DFT results

| Compound | Space group | System | Method | Remark | Result |
|---|---|---|---|---|---|
| LaCl₃ (10-10) | - | reaction LaI2* + Cl* + HI(g) → LaI3* + HCl(g) at a top La atom (originally bonded to 8 Cl), 1.96 nm² supercell | r2SCAN+rVV10 | not checked against measurements; a state may be metastable | energy of reaction for ligand uptake 0.16 eV |
| zinc-blende gallium monoarsenide | F-43m | beryllium at the gallium position adjacent to an arsenic monovacancy, charge +2, atom: As with 1 Be at 2.21 Å and 3 Ga at 2.45 to 2.47 Å, 2.2 Å from the defect | r²SCAN | - | As Bader charge q (ground state) -1.02 e; Bader charge difference Δq of As (defective minus pristine crystal) -0.35 e |
| amorphous In-Zn oxide (In:Zn = 1:3) | - | Zn atom (bonded to 4 O; 3.71 Å from the defect) at an O vacancy (charge +2; the missing O was bonded to 1 In and 3 Zn; nearest metals Zn at 2.4 Å, In at 2.4 Å, Zn at 2.5 Å, Zn at 2.7 Å and Zn at 2.9 Å) | LAK on r2SCAN geometries | such values missed their lab check; a learned potential made the glass | ⁶⁷Zn quadrupole coupling constant (C_Q) 17.0 MHz |
| zinc-blende boron nitride | - | carbon at the boron position adjacent to magnesium at the boron position, charge +1, spin 1/2, about Cs symmetry, nucleus: Mg with 4 N at 1.83 to 1.85 Å, part of the defect, 1.85 Å from the atom with the most spin | r2SCAN on HSE06 geometries | the isotropic part lacks core polarization | isotropic HFCC of magnesium-25 4.67 MHz; anisotropic ²⁵Mg hyperfine coupling constant b (A∥ = a + 2b) -2.92 MHz |
| protonolysis reaction Ru(NH₂)F₄(g) + NH₃(g) → Ru(NH₂)₂F₃(g) + HF(g) | - | - | ωB97X-D3(BJ) | - | Ru–F interatomic distance for the bond that reacts in the first reactant 1.90 Å; Ru–F Mayer bond order in the first reactant (reacting bond) 0.80; first reactant's Hirshfeld charge on ruthenium 0.88 e; length of the hydrogen–nitrogen bond that reacts in the second reactant 1.01 Å; H-N Mayer BO (reacting bond, reactant 2) 1.00 |
| chd adsorbed on Ir(111) precovered with 3.1 acac per nm² | - | 1.61 nm² cell, acac: acetylacetonate, chd: 1,3-cyclohexadiene | rev-vdW-DF2 | this method missed its lab check on clean surfaces; the layer has a lower arrangement that the search missed; the search may have missed a lower arrangement of the layer; the clean surface's cell may differ in width; it binds differently on the clean surface | ΔE_ads relative to the clean surface (positive = weaker adsorption) 2.14 eV |
| zinc-blende ZnSe | F-43m | Re on Zn's site, with chemical potentials relative to the elements of 0 eV for Re and 0 eV for Zn | r2SCAN with HSE06 band edges | not checked against measurements | defect formation energy ΔH_D,q (q = +2, E_F = E_V) 2.58 eV; defect formation energy ΔH_D,q (q = +1, E_F = E_V) 3.13 eV; defect formation energy ΔH_D,q (q = 0, E_F = E_V) 4.80 eV; defect formation energy ΔH_D,q (q = -1, E_F = E_V) 7.60 eV; midgap formation energy 4.34 eV |
| CH₃OH* → CH₂OH* + H* on Ru(0001) already carrying 2.9 × 10¹⁴ CH₂CHCH₂/cm² | - | supercell area of 1.02 nm² | r2SCAN+rVV10//rev-vdW-DF2 | the same calculation in rev-vdW-DF2 missed its lab check on clean surfaces' barriers; any barrier to entering the layer is left out | apparent activation energy relative to the gas-phase reactant 0.09 eV |